* trigonal Ga1 In1 Se1 Te1 (P3m1, #156): rVV10 GH 13.08 GPa, modulus of elasticity (Hill average) 33.74 GPa, C11 60.10 GPa, C12 19.37 GPa, C13 12.41 GPa, C33 39.07 GPa
* triclinic Al1 In1 Na2 S3 Se1 (P1, #1): PET-OMat-S (machine-learned potential) GH 11.65 GPa, modulus of elasticity (Hill average) 31.11 GPa, ν_VRH 0.336, vL (polycrystal) 4.047 km/s, isotropic aggregate VS 2.014 km/s, Debye temperature derived from elastic moduli 226.4 K
* tetragonal B2 Cu1 Ti2 (P4/mbm, #127): SevenNet-0 (machine-learned potential) GH 90.39 GPa, modulus of elasticity (Hill average) 234.2 GPa, C11 271.9 GPa, C12 172.9 GPa, C13 144.2 GPa, C33 258.1 GPa
* Zn4SSeTe2 (P3m1): MACE-MPA-0 (machine-learned potential) GH 20.88 GPa, modulus of elasticity (Hill average) 54.71 GPa, C11 75.69 GPa, C12 37.21 GPa, C13 27.68 GPa, C33 95.93 GPa
* Cd3ZnS2Te2 (R3m): GGA-PBEsol GH 17.31 GPa, modulus of elasticity (Hill average) 46.70 GPa, C11 79.50 GPa, C12 38.99 GPa, C13 34.82 GPa, C33 88.20 GPa
* orthorhombic ordered Cd0.8Hg0.2Te (Imm2, #44): PET-MAD-S 1.6 (machine-learned potential) GH 8.85 GPa, modulus of elasticity (Hill average) 24.60 GPa, ν_VRH 0.390, vL (polycrystal) 2.845 km/s, isotropic aggregate VS 1.208 km/s, Debye temperature derived from elastic moduli 124.0 K
* RbAgZnSe2 (Cmme): PET-MAD-S 1.6 (machine-learned potential) GH 5.92 GPa, modulus of elasticity (Hill average) 16.20 GPa, ν_VRH 0.369, vL (polycrystal) 2.402 km/s, isotropic aggregate VS 1.095 km/s, Debye temperature derived from elastic moduli 121.0 K
* Ti2Ir3RhSn2 (C222): PET-MAD-S 1.6 (machine-learned potential) GH 88.78 GPa, modulus of elasticity (Hill average) 232.8 GPa, maximum zone-centre vibrational frequency of the computational cell 294.6 cm^-1, E_mix (ref. TiRh2Sn and TiIr2Sn, both I4/mmm) -1.366 meV atom⁻¹, ν_VRH 0.311, vL (polycrystal) 4.923 km/s